SrPd2SiP (space group I4mm, No. 107) by r2SCAN meta-GGA -> volume 18.0 A^3/atom